We ran QSGW on MgHgSn2As4 (I-4) and found that its calculated band gap is 0.56 eV.
When Ge1 P2 S6 (R3) is calculated with r²SCAN+rVV10, the formation energy is -0.26 eV/atom.